{"compound": "CoBe4Ga", "space_group": "F-43m", "system": "double counting: fixed, bands: pbesol, kelvin: 600", "method": "PBEsol+DMFT at 600 K with a fixed double counting, paramagnetic", "paramagnet's gap by DMFT [eV]": 0.0, "paramagnet's largest lasting local moment along one axis by DMFT [μB]": 0.03, "largest instantaneous local moment along one axis by DMFT [μB]": 1.31}